calcite-type NaNO3, +1% strain applied along the [11-20] axis | r2SCAN meta-GGA | strain averaged over the two transverse directions -0.361 %